{"compound": "a-HfO2 with a surface OH coverage of 6.7 per nm²", "system": "reaction O-H* + HfCp(NMe2)3 → O-Hf(C5H5)(NMe2)2* + HNMe2 (HfCp(NMe2)3 = (cyclopentadienyl)tris(dimethylamido)hafnium) at a full inhibitor layer of pyrrole (bound by pyrrole + OH* → C4H4N* + H2O; 3.3 per nm²), at a gas pressure of 10 Pa, in a 1.19 nm² simulation cell", "method": "transition-state theory on rev-vdW-DF2//r²SCAN+rVV10", "remark": "not checked against measurements; one patch of a glass that a learned potential made; with estimated vibrations", "log10 of the rate constant of the reaction from the adsorbed state in s⁻¹ (250 °C)": -6.1}
{"compound": "bare W(110)", "system": "reaction [C5H14NSi]* + TaCl5 → Cl* + [C5H14NSi]TaCl4* at a full inhibitor layer of (dimethylamino)trimethylsilane (bound by SiMe3(NMe2) → SiC5H14N* + ½ H2; 2.0 per nm²), 1.48 nm² cell, gas at 10 Pa", "method": "transition-state theory on rev-vdW-DF2//r²SCAN+rVV10", "remark": "not checked against measurements; an unconfirmed saddle; its electronic state is in doubt; with estimated vibrations", "log10 of the rate constant of the reaction from the adsorbed state in s⁻¹ (400 °C)": 7.5}
{"compound": "a-Si3N4 with 4.3 NH2/nm² and 4.3 NH/nm²", "system": "reaction N-H* + RuO4 → N-RuO3(OH)*, at a gas pressure of 10 Pa, in a 1.16 nm² simulation cell", "method": "transition-state theory on HSE06-D3(BJ)//r²SCAN+rVV10", "remark": "r2SCAN+rVV10 missed its lab check on sticking probabilities; a lower path may exist; a spin crossing wasn't calculated; an electron probably moves on adsorption; its edge-sharing tetrahedra may be unusually reactive; its electronic state is in doubt; one patch of a glass that a learned potential made; the slab has a lower form; with estimated vibrations", "log10 of the rate constant of the reaction from the adsorbed state in s⁻¹ (250 °C)": 1.0}
{"compound": "clean Ru(0001)", "system": "reaction [C4H10O3P]H* + Ru(EtCp)(dmpd) → [C4H10O3P]Ru(EtCp)* + Hdmpd (Ru(EtCp)(dmpd) = (2,4-dimethylpentadienyl)(ethylcyclopentadienyl)ruthenium) at a full inhibitor layer of butylphosphonic acid (bound by BuPO3H2 → PC4H10O3* + ½ H2; 5.7 per nm²), less one molecule per cell,, at a gas pressure of 10 Pa, in a 1.57 nm² simulation cell", "method": "transition-state theory on optB88-vdW//r²SCAN+rVV10", "remark": "not checked against measurements; from a constrained structure, not a true saddle; the reference layer relaxed to a lower form; with estimated vibrations", "log10 of the rate constant of the reaction from the adsorbed state in s⁻¹ (250 °C)": -24.2}
{"compound": "a-SiO2 with a surface OH coverage of 4.1 per nm²", "system": "reaction O-H* + HfI4 → O-HfI3* + HI at a full inhibitor layer of butylphosphonic acid (bound by BuPO3H2 + OH* → PC4H10O3* + H2O; 3.4 per nm²), less one molecule per cell,, at a gas pressure of 10 Pa, in a 1.45 nm² simulation cell", "method": "transition-state theory on optB88-vdW//r²SCAN+rVV10", "remark": "not checked against measurements; an unconfirmed saddle; one patch of a glass that a learned potential made; the slab has a lower form; with estimated vibrations", "log10 of the rate constant of the reaction from the adsorbed state in s⁻¹ (250 °C)": -1.0}
{"compound": "amorphous Al2O3 with 7.2 OH per nm²", "system": "reaction Mo(MeCp)(CO)2(NO) → Mo(MeCp)(CO)(NO)* + CO (Mo(MeCp)(CO)2(NO) = dicarbonyl(methylcyclopentadienyl)(nitrosyl)molybdenum) at a full inhibitor layer of (dimethylamino)trimethylsilane (bound by SiMe3(NMe2) + H* → SiC3H9* + C2H7N; 2.7 per nm²), 1.11 nm² cell, gas at 10 Pa", "method": "transition-state theory on HSE06-D3(BJ)//r²SCAN+rVV10", "remark": "not checked against measurements; an unconfirmed saddle; one patch of a glass that a learned potential made; the slab has a lower form; with estimated vibrations", "log10 of the rate constant of the reaction from the adsorbed state in s⁻¹ (250 °C)": -14.9}
{"compound": "clean TiN(100)", "system": "reaction Mo(PhEt)2 → Mo(PhEt)* + PhEt* (Mo(PhEt)2 = bis(ethylbenzene)molybdenum) at a full inhibitor layer of butylphosphonic acid (bound by BuPO3H2 → PC4H10O3* + ½ H2; 5.6 per nm²), at a gas pressure of 10 Pa, in a 1.78 nm² simulation cell", "method": "transition-state theory on rev-vdW-DF2//r²SCAN+rVV10", "remark": "not checked against measurements; a surface atom is drawn up, over an unknown barrier; from a constrained structure, not a true saddle; its electronic state is in doubt; the inhibitors move aside, over an unknown barrier; with estimated vibrations", "log10 of the rate constant of the reaction from the adsorbed state in s⁻¹ (250 °C)": -95.4}